Formula  Space group  System  Theory  Remark  Formation energy [eV/atom]
TiSnPt₁₀P₂  I4/mmm, tetragonal  -  optPBE-vdW  -  -0.47
TiMoTaC3  C2/m  -  RPA@r2SCAN  -  -0.57
Na₃TaSe₄  I-42m, tetragonal  -  HSE  -  -1.09
AuSnBi  I4mm  -  DFT-LDA  -  0.02
TeAsCl  P3m1  -  MACE-MPA-0+D3(BJ) (machine-learned potential)  -  -0.37
BiInOS₂  P4/nmm, tetragonal  -  DFT-LDA  -  -0.99
Ba₂CoAgN  P4/mmm, tetragonal  -  HSE  -  -0.17
TaSn₂  Fddd, orthorhombic  -  r2SCAN-L  doubtful: it includes the strain energy of another functional's geometry  0.03
Sr₃CaHg₄O₈  Pm, monoclinic  -  GGA-PBEsol  -  -1.63
Au₄MnSe₄  I-42m, tetragonal  -  r²SCAN  -  -0.07
Ni7AuIn4  P-6m2  -  r2SCAN+rVV10  doubtful: it includes the strain energy of another functional's geometry  0.02
NbMoSe₄  Pmma, orthorhombic  -  rVV10  -  -0.68
GdMoO4  I41/amd  -  GGA-PBEsol  -  -2.59
SrTiSb₂O₈  C2/c, monoclinic  -  GGA-PBEsol  -  -1.99
Ca₂AuP  R3m, rhombohedral  -  GGA-PBEsol  -  -0.84
WTiS₂Se₂  P3m1, trigonal  -  r2SCAN+rVV10  -  -0.96
Ni₃Ag  I4/mmm, tetragonal  -  MACE-MPA-0 (machine-learned potential)  -  0.24
Fe₅Si  C2/m, monoclinic  FM state  optB86b-vdW  doubtful: it includes the strain energy of another functional's geometry  -0.15
Mg₄GaPb  Imma, orthorhombic  -  GGA-PBEsol  -  -0.08
ZnSnSeTe  P3m1, trigonal  -  rVV10  -  -0.33
Ag₂TcFCl₅  I4mm, tetragonal  -  SevenNet-0 (machine-learned potential)  doubtful: it relaxed to a cell whose proportions differ from the given one's by over 8%  -0.72
BaSr₂CaSn₂Ti₂O₁₂  R3m, rhombohedral  -  GGA-PBEsol  -  -2.77
C₁₈H₁₂N₂Se₂  C2, monoclinic  -  DFT-LDA  doubtful: it includes the strain energy of another functional's geometry  0.08
AgCd₂AlS₄  I-42m, tetragonal  -  HSE  -  -0.82